Simulation summary

cubic boron nitride (F4̄3m), V_N–Mg_B center, charge +1, spin 1/2, about C3v symmetry, nucleus: B with 4 N at 1.55 to 1.57 Å, 2.58 Å from the atom with the most spin, mean of 3 alike | PBEsol on HSE06 geometries (remark: the sign means little, as η is near 1) | quadrupole coupling eQVzz/h of ¹¹B -0.32 MHz